| Formula | Symmetry | System | Functional | Remark | Result | experiment |
|---|---|---|---|---|---|---|
| LiSc₂TaO₆ | R3 | - | r2SCAN+D3(BJ) | without LO-TO splitting | highest phonon wavenumber at q = 0 (without LO–TO splitting) 754 cm⁻¹ | - |
| diplatinum silicide (Pt₂Si) | P4/nmm | - | r2SCAN+SOC | - | calculated bandgap 0.0 eV | - |
| TiIrSi2 | Pmc21 | - | r²SCAN | - | room-temperature resistivity 59 uOhm cm | - |
| W₂VMo | Fm-3m | - | BEEF-vdW | - | average volume per atom 15 A^3/atom | - |
| Al₂InGa₂As₅ | Cm | under biaxial strain of -1.2% in the (010) plane | r²SCAN | - | average volume per atom 23 A^3/atom | - |
| full-Heusler MnCo₂Si | - | - | r2SCAN-L | - | DOS within ~0.2 eV of EF 0.305 states/eV per atom; Fermi-surface average of vF 5.167 10⁵ m/s; near-EF spin polarization 99.93 %; highest spin moment of any atom 3.062 μB | ordered moment 3.57 μB (Heusler, for Mn) |
| Sc₃Se₂O₂ | C2/m | - | r²SCAN | - | mass density 4.634 g/cc; mean nearest-neighbour (NN) spacing 2.308 Å; lattice parameter a 10.75 Å; cell parameter along the b axis 3.348 Å; unit-cell edge length c 6.537 Å; ∠(a, c) of the conventional cell 98.50 degrees | - |
| Bi₃GaSe₆ | R3m | at the lattice parameters of Bi₃InSe₆ | DD-r2SCANH+SOC | doubtful: the k-points may have missed a band edge, or a crossing of bands | calculated bandgap 0.4 eV | - |
| ZnRh₂Ga | Fm-3m | - | AM05 | - | calculated bandgap 0.0 eV | - |
| Sc₃SiC | Pm-3m | - | r²SCAN | - | formation energy -0.8 eV atom⁻¹ | - |
| ScInAlGaN₄ | Cm | - | GGA-PBEsol | - | highest Gamma-point phonon wavenumber of the calculated cell 657.3 cm⁻¹ | - |
| Ag₅Al | P4/mmm | under 3 GPa pressure | HSE06 | without LO-TO splitting | highest phonon wavenumber at q = 0 (without LO–TO splitting) 246 cm⁻¹ | - |
| Sc₂InAl₂N₅ | R3m | - | GGA-PBEsol | - | static εr 36 | - |
| ScPt₂Si₂ | C2/m | - | SOGGA11 | - | DOS within ~0.2 eV of EF 0.337 states/eV per atom | - |
| Al₄HfZrN₄ | P2/m | - | rVV10 | - | speed of sound (shear waves, polycrystal) 4.160 km/s; θD from the mean sound velocity 601.5 K | - |
| In₄GaN₂Sb₃ | R3m | - | MS0 | - | formation energy 0.2 eV atom⁻¹ | - |